{"formula": "amorphous GaZnO_x (Ga/Zn = 1/5)", "case": "Zn atom (neighbours O at 1.96, 2.04, 2.10 and 2.30 Å; H at 1.68 Å; nearest metal Zn at 2.67 Å; 1.68 Å from the defect) at interstitial H (charge -1; as H on metal; nearest metals Zn at 1.7 Å, Zn at 1.8 Å, Zn at 2.8 Å, Zn at 3.3 Å and Zn at 3.4 Å)", "xc": "r2SCAN", "remark": "such values missed their lab check; a learned potential made the glass; usually not the lowest form at this charge", "⁶⁷Zn quadrupole coupling C_Q (eQV_zz/h) [MHz]": -18.8, "electric-field-gradient (EFG) asymmetry η": 0.24}
{"formula": "gaseous styrene", "xc": "G0W0@ωB97X-D3(BJ)//ωB97X-D3(BJ)", "remark": "not checked against measurements", "EB of occupied level 15 (numbered from the HOMO, degenerate levels grouped) [eV]": 20.2, "EB of occupied level 16 (numbered from the HOMO, degenerate levels grouped) [eV]": 23.3, "EB of occupied level 17 (numbered from the HOMO, degenerate levels grouped) [eV]": 24.8, "EB of occupied level 18 (numbered from the HOMO, degenerate levels grouped) [eV]": 26.6}
{"formula": "As dangling bond (back-bonded to two Ga and one In) near the Al2O3/In0.5Ga0.5As(110) interface", "case": "1.0 Å into the In0.5Ga0.5As from interface 1, the upper (110) face of In0.5Ga0.5As against Al2O3, total charge 0, reaction: As• + H2O → As-OH + H", "xc": "r2SCAN", "remark": "one path at one site in one model; the released atom ends up bonded, not free; an end point may not be fully relaxed; more than one step, with one saddle converged; the path dips below its start; only H's modes are counted, with one too many at the saddle; not checked against measurements", "zero-point energy correction to the forward activation energy, with hydrogen [eV]": -0.126, "zero-point correction to the forward migration or reaction barrier for ²H [eV]": -0.089, "zero-point energy correction to the reverse barrier for hydrogen [eV]": -0.003, "ZPE(transition state) − ZPE(final state) for deuterium [eV]": -0.002, "change in reaction energy due to zero-point energy, for hydrogen [eV]": -0.124, "reaction-energy shift from zero-point motion for ²H [eV]": -0.087}
{"formula": "amorphous InGaO_x (In/Ga = 1/2)", "case": "O atom (of a hydroxyl; neighbours Ga at 1.96 Å (which has 5 O), In at 2.17 Å (4 O); H at 0.978 Å; 0.98 Å from the defect) at interstitial H (charge -1; as a hydroxyl; nearest metals Ga at 2.4 Å, In at 2.8 Å, Ga at 2.9 Å, Ga at 3.1 Å and Ga at 3.4 Å)", "xc": "LAK on r²SCAN geometries", "remark": "such values missed their lab check; a learned potential made the glass; metals trap two of the electrons, and in HSE06 such forms are almost never as stable as charge +1; the sign means little, as η is near 1", "electric quadrupole coupling constant C_Q of the O-17 nucleus [MHz]": -6.16, "electric-field-gradient (EFG) asymmetry η": 0.94}
{"formula": "N2H4* + F* → NH2NH* + HF* over Rh(111) at an F precoverage of 9.9 per nm²", "case": "simulation cell of 1.01 nm² in the surface plane", "xc": "optB88-vdW//rev-vdW-DF2", "remark": "the same calculation in rev-vdW-DF2 missed its lab check on clean surfaces' barriers", "E_act vs. separately adsorbed reactants [eV]": 0.64}
{"formula": "Gd-substituted polar orthorhombic ZrO2 with Gd on 12.5% of cation sites and 3.12% of the O sites vacant to compensate it", "case": "epitaxial constraint: polar phase (111), biaxial strain 0%, orientation of lowest energy for this phase, 1 SQS, Zr28Gd4O62", "xc": "r²SCAN+rVV10", "remark": "not checked against measurements; a more distorted form of the stress-free polar phase is lower", "ΔE relative to the polar Pca2_1 film [meV per formula unit]": 0.0}
{"formula": "Mn substituting for Ti at the (101) twin boundary in C54 TiSi2", "case": "1.24 solute atoms per nm², with a the shortest axis and c the longest", "xc": "LDA + Landauer transport", "remark": "the same calculation in r2SCAN missed its lab check on pure metals' clean boundaries; what a magnetic solute adds depends strongly on the functional; the functionals differ on the solute's moment; may not be converged; its magnetic state is unsure", "increase in resistance-area product over the clean boundary [fΩ m²]": 0.523, "Sharvin-corrected specific resistance [fΩ m²]": 1.50, "average electron reflection coefficient [%]": 49.1, "ballistic Landauer conductance per unit area [×10¹⁵ S/m²]": 0.3270}
{"formula": "amorphous In-Ga-Zn oxide (In:Ga:Zn = 3:1:2)", "case": "O atom (of a hydroxyl; neighbours Zn at 2.00 Å (which has 4 O), In at 2.21 Å (5 O), In at 2.27 Å (6 O); H at 0.971 Å; 0.97 Å from the defect) at interstitial H (charge +1; as a hydroxyl; nearest metals Zn at 2.2 Å, Ga at 2.5 Å, In at 2.6 Å, In at 2.9 Å and In at 2.9 Å)", "xc": "r²SCAN with half a core hole", "remark": "such values missed their lab check; a learned potential made the glass", "O K-edge absorption onset shift relative to the same atom without the defect [eV]": 2.40, "O K-edge XANES centroid shift (same atom, with defect minus without) [eV]": 1.75}
{"formula": "Si0.5Ge0.5(100)-(2×1), with one H on each dimer atom", "case": "etch step (*GeH)(*Si)2Si(OH) + H2O(g) + H2O(g) → (*GeH)(*Si)Si(OH)2 + *SiH + H2O(g) (H2O breaking the Si-Si back bond, with a second H2O as the proton's relay), at the Si that starts bonded to O at 1.66, Si at 2.35, Si at 2.36 and Ge at 2.47 Å, whose 2.36 Å bond breaks, 1.22 nm² cell", "xc": "transition-state theory on HSE06-D3(BJ)//r²SCAN+rVV10", "remark": "r2SCAN+rVV10 missed its lab check on barriers; one random arrangement of the alloy", "log10(k/s⁻¹) for barrier crossing from the adsorbed state at 25 °C": -14.4, "log10(k/s⁻¹) for barrier crossing from the adsorbed state at 250 °C": -3.6, "log10(k/s⁻¹) for barrier crossing from the adsorbed state at 600 °C": 2.1}
{"formula": "4H-SiC", "sg": "P63mc", "case": "N on C's site next to Si on C's site, 4H polytype, charge 0, spin 1/2, on the hexagonal site of C and the quasi-cubic site of C, about Cs symmetry, nucleus: C with 4 Si at 1.85 to 1.89 Å, 1.87 Å from the atom with the most spin, mean of 2 alike", "xc": "HSE06", "remark": "this charge is never the stable one", "¹³C hyperfine tensor eigenvalue with the smallest absolute value [MHz]": 22.9, "¹³C hyperfine tensor eigenvalue with the second-largest absolute value [MHz]": 23.2, "largest-magnitude principal component of the carbon-13 HFC tensor [MHz]": 30.1, "core spin-polarisation contribution to the ¹³C Fermi contact term [MHz]": -1.43}
{"formula": "gas-phase reaction MoO(NH2)Cl3 + NH3 → MoO(NH2)2Cl2 + HCl", "xc": "ωB97X-D3(BJ)", "entropy change of the reaction at 298 K and 1 bar [J/(mol K)]": -22.6, "reaction zero-point energy change ΔE_ZPE [kJ mol⁻¹]": -4.0}
{"formula": "the reaction SiH3CH3* → CH3* + SiH3* on Si-terminated NbSi2(10-12) precovered with 7.8 CH3 per nm²", "case": "1.53 nm² cell", "xc": "rev-vdW-DF2", "remark": "this method missed its lab check on clean surfaces' barriers; the surface itself rearranges; the barrier may be far too high, as the path may not begin at the reactant's lowest pose; the layer rearranges into a higher form than its reference, and a lower one may exist; may include a further rebuilding of the surface; only an estimate, as no saddle converged", "activation energy from the adsorbed reactant [eV]": 1.45}
{"formula": "amorphous GaZnO_x (Ga/Zn = 2/1)", "case": "O atom (of a hydroxyl; neighbours Ga at 1.94 Å (which has 5 O), Ga at 2.01 Å (5 O); H at 0.983 Å; 0.98 Å from the defect) at interstitial H (charge +1; as a hydroxyl; nearest metals Ga at 2.4 Å, Ga at 2.5 Å, Zn at 2.8 Å, Zn at 2.9 Å and Zn at 3.3 Å)", "xc": "r²SCAN with half a core hole", "remark": "such values missed their lab check; a learned potential made the glass; includes a lasting rearrangement of the glass", "O K-edge absorption onset shift relative to the same atom without the defect [eV]": 2.32, "O K-edge XANES centroid shift (same atom, with defect minus without) [eV]": 1.31}
{"formula": "reaction Zr(N(CH3)2)3Cp(g) + 9/2 SiH2Cl2(g) → ZrSi2(s) + 3 CH3NCH2(g) + 5/2 SiCl2(g) + 5/2 C2H4(g) + 3/2 H2(g) + 4 HCl(g)", "xc": "RPBE//rev-vdW-DF2", "remark": "this method missed its lab check, putting depositions too far uphill", "ΔE_elec of reaction [eV]": 8.91, "reaction free energy at 200 °C with each gas at 1 bar [eV]": 2.91, "reaction free energy at 300 °C with each gas at 1 bar [eV]": 1.75, "reaction free energy at 400 °C with each gas at 1 bar [eV]": 0.60}
{"formula": "a single Zn adatom at a B step (with a triangular microfacet) of Al(111)", "xc": "RPBE", "E(step foot) − E(terrace) [eV]": -0.474}
{"formula": "clean Cu2O(111) surface", "case": "Cl atom (in Cl4Si2; bonded to Si, and to Cu of the surface) of reacted Si2Cl6 (split into Cl4Si2 (on Cu and O) and 2 × Cl (on Cu)), coverage 0.81 × 10¹⁴ cm⁻²", "xc": "r²SCAN on r²SCAN+rVV10 geometries", "remark": "another termination may be more stable; the surface is metastable, as it has a lower form; other products may be lower", "Bader atomic charge q(Cl) in the electronic ground state [e]": -0.68, "Q_Bader of Cl (final state, incl. core-hole charge) [e]": -0.05, "extra electrons in the adsorbate's Bader volumes with the core hole relative to the ground state (overestimate of charge transfer)": 0.27}
{"formula": "amorphous GaZnO_x (Ga/Zn = 1/1)", "case": "O atom (bonded to 2 Ga and 2 Zn; 2.63 Å from the defect) at an O vacancy holding one H (charge -1; as H on metal; the missing O was bonded to 2 Ga and 2 Zn; nearest metals Ga at 1.7 Å, Zn at 2.1 Å, Ga at 2.3 Å, Zn at 2.4 Å and Zn at 2.8 Å)", "xc": "LAK on r²SCAN geometries", "remark": "such values missed their lab check; a learned potential made the glass; it may ionize in a larger cell; metals trap two of the electrons", "electric quadrupole coupling constant C_Q of the O-17 nucleus [MHz]": 2.11}
{"formula": "indium in place of an ruthenium atom in amorphous Ru80P20", "case": "site-averaged", "xc": "r2SCAN", "remark": "this method missed its lab check; a learned potential made the glass; some hops end in hardly any well; only 2 sites gave a value; sites were chosen for an easy hop of the host's atom", "activation energy of the vacancy hop relative to that of Ru itself (difference in barriers minus vacancy binding) [eV]": -1.02}
{"formula": "CoAl", "sg": "#221", "case": "constant hydrostatic P = 8 GPa, tension ∥ [111], other σij relaxed, σ and ε referenced to the state under P alone", "xc": "r2SCAN", "remark": "run without spin, though a magnetic state lies lower at the highest stress", "Co-Al bond length (most elongated bond of this type) under a tensile strain of 12.5% [Å]": 2.714, "Co-Al bond length (most elongated bond of this type) under a tensile strain of 15% [Å]": 2.774, "Co-Al bond length (most elongated bond of this type) under a tensile strain of 17.5% [Å]": 2.834, "Co-Al bond length (most elongated bond of this type) under a tensile strain of 20% [Å]": 2.895, "Co-Al bond length (most elongated bond of this type) under a tensile strain of 22.5% [Å]": 2.955, "Co-Al bond length (most elongated bond of this type) under a tensile strain of 25% [Å]": 3.015}
{"formula": "α-cristobalite SiO2(101) with a single-silanol density of 4.9 nm⁻²", "case": "reaction O-Zr(C5H5)(NMe2)2* + H2 → O-ZrH(C5H5)(NMe2)* + HNMe2 (co-reactant's ligand exchange; following O-H* + ZrCp(NMe2)3 → O-Zr(C5H5)(NMe2)2* + HNMe2; the grafted Zr is bonded to one O of the surface), periodic cell with a 1.63 nm² cross section", "xc": "RPBE//r²SCAN+rVV10", "remark": "r2SCAN+rVV10 missed its lab check on barriers; includes a rearrangement after desorption", "effective barrier with desorption included (largest climb from any state to a later one along the reaction path) [eV]": 1.36}
{"formula": "O vacancy near the interface of amorphous Al2O3 on single-layer MoS2", "case": "3.7 Å from interface 1 in a-Al2O3, coordinated by 3 Al", "xc": "TASK", "remark": "one site in one model; one charge is only metastable; not converged with the cell's size; the same calculation in HSE06 missed its lab check", "thermodynamic charge transition level ε(+1/0) relative to the valence band maximum of monolayer MoS2 [eV]": 2.33}
{"formula": "the reaction N2H4* → 2 NH2* on Mo(110) precovered with 4.5 N(CH3)2 per nm²", "case": "1.12 nm² cell", "xc": "rev-vdW-DF2", "remark": "not checked against measurements; the layer rearranges into a higher form than its reference, and a lower one may exist", "energy change of the surface reaction, each species adsorbed on its own [eV]": -2.89}
{"formula": "amorphous In-Ga-Zn-O (In:Ga:Zn = 4:1:1)", "case": "O atom (neighbours Zn at 1.97 Å (which has 5 O), Ga at 1.97 Å (4 O), In at 2.19 Å (3 O), In at 2.22 Å (6 O); 3.6 Å from the defect) at an O vacancy (charge 0; the missing O was bonded to 3 In; nearest metals In at 1.5 Å, In at 2.3 Å, In at 2.8 Å, In at 3.8 Å and In at 3.9 Å)", "xc": "r²SCAN with half a core hole", "remark": "such values missed their lab check; a learned potential made the glass; includes a lasting rearrangement of the glass", "O K-edge absorption onset shift relative to the same atom without the defect [eV]": 0.43, "O K-edge XANES centroid shift (same atom, with defect minus without) [eV]": 0.10}
{"formula": "unmodified copper (100)", "case": "ordered monolayer of the alcohol C8H18O (R-OH → RO* + ½ H2, R = octyl), 2-molecule cell, 5.26 molecules/nm²", "xc": "r²SCAN+rVV10 on rev-vdW-DF2 geometries", "remark": "this kind of calculation missed its lab check; such changes were mostly too negative", "work function change upon coating [eV]": -1.31}
{"formula": "amorphous GaZnO_x (Ga/Zn = 1/2)", "case": "nearest metal to an H on metal at interstitial H (charge -1)", "xc": "LAK ΔSCF on r²SCAN geometries", "remark": "not checked against measurements; a learned potential made the glass; without the cell's charged background, about 0.2 eV higher per unit of positive charge; some sites include a lasting rearrangement of the glass; most sites probably have a lower form", "mean shift in Ga 2p core-electron binding energy (ΔCEBE) across 7 sites where the atom is gallium, measured from that element's average in the defect-free film [eV]": -0.12, "Ga 2p XPS binding-energy shift from the element's average in the defect-free film (lowest of 7 sites occupied by Ga) [eV]": -0.51, "Ga 2p BE shift vs. the defect-free film's Ga mean (highest of 7 sites occupied by Ga) [eV]": 0.18, "mean shift in Zn 2p core-electron binding energy (ΔCEBE) across 22 sites where the atom is zinc, measured from that element's average in the defect-free film [eV]": -0.03, "Zn 2p XPS binding-energy shift from the element's average in the defect-free film (lowest of 22 sites occupied by Zn) [eV]": -0.46, "Zn 2p BE shift vs. the defect-free film's Zn mean (highest of 22 sites occupied by Zn) [eV]": 0.51}
{"formula": "ferroelectric Pca2_1 Hf0.5Zr0.5O2(001) film sandwiched between W(110) electrodes under short-circuit conditions", "case": "8 cation planes thick, ordered alloy, bcc W strained to fit the film, abrupt single-domain model, polarization counted from cubic fluorite, with Hf in place of all the outermost cations at its top interface, polarized toward the top interface", "xc": "LDA on r²SCAN+rVV10 geometries", "remark": "not checked against measurements", "through-thickness electric field in the film (positive along P, negative against it) [MV/cm]": 2.3}
{"formula": "orthorhombic Hf0.5Zr0.5O2 (space group Pbca, antipolar)", "case": "epitaxial constraint: polar phase (101), biaxial strain +1%, orientation of lowest energy for this phase, 1 SQS, Hf16Zr16O64", "xc": "r²SCAN+rVV10", "Hf effective coordination number": 6.9, "mean bond length around Hf [Å]": 2.144, "Zr effective coordination number": 6.8, "mean bond length around Zr [Å]": 2.156, "O effective coordination number": 3.5, "mean bond length around O [Å]": 2.148}
{"formula": "elementary step SiI3OCH(CH2N(CH3)2)(CH3)* → SiI3* + dmap* on Ni/Si-terminated NiSi(010), axis setting b < a < c", "case": "dmap: 1-dimethylamino-2-propoxide", "xc": "r²SCAN+rVV10//rev-vdW-DF2", "remark": "not checked against measurements; the surface itself rearranges; an adsorbate has partly split", "energy change of the surface reaction, each species adsorbed on its own [eV]": -1.70}
{"formula": "a Si vacancy near the interface of SiO2 on the polar faces of 4H-SiC (model 3)", "case": "3.2 Å into the 4H-SiC from interface 1, the Si face, (0001), of 4H-SiC against SiO2, at a site bonded to 4 C", "xc": "HSE06", "remark": "one site in one model; this method missed its lab check", "isotropic C-13 hyperfine coupling of the atom with the most spin at charge state -1 [MHz]": 24.2}
{"formula": "amorphous GaZnO_x (Ga/Zn = 5/1)", "case": "O atom (bonded to 3 Ga; 3.08 Å from the defect) at interstitial H (charge +1; as a hydroxyl; nearest metals Ga at 2.4 Å, Ga at 2.4 Å, Ga at 2.6 Å, Zn at 2.7 Å and Zn at 3.1 Å)", "xc": "r2SCAN", "remark": "not checked against measurements; a learned potential made the glass; without the cell's charged background, about 0.2 eV higher per unit of positive charge; with the core hole its sign may differ", "initial-state ΔBE(O 1s) vs. the O mean in the defect-free film [eV]": 0.28, "initial-state chemical shift of the O 1s XPS binding energy from the same atom's defect-free value [eV]": 0.00}
{"formula": "Nb", "sg": "#229", "case": "Nb-site Ir impurity at the screw dislocation (b = 1/2⟨111⟩), b = 1/2⟨111⟩, line direction ⟨111⟩, defect spacing of 8.5 Å along the line", "xc": "PBEsol", "distance between Ir and its closest neighboring atom in the bulk [Å]": 2.80, "net charge on the iridium atom from Löwdin population analysis, in the bulk [e]": 0.27}
{"formula": "bare β-Ga2O3(010)", "case": "ordered monolayer of the amine C4H11N (R-NH2 → RNH2*, R = butyl), 2.91 molecules per nm², 2 per cell", "xc": "rev-vdW-DF2", "remark": "not checked against measurements; the uncoated surface has a lower, rebuilt form; includes a rearrangement of the surface", "energy change per molecule on reaction of the gas with the uncoated surface (negative if energy is released) [eV]": -2.03, "reaction energy per unit area relative to the uncoated surface and gas-phase molecules (negative = favorable) [eV/nm²]": -5.9}